Computed values

When SbO2F [P21/c] is calculated with r²SCAN+rVV10, the density is 5.94 g/cm³, the energy above competing phases is -15 meV/atom and the cohesive energy is 4.14 eV/atom.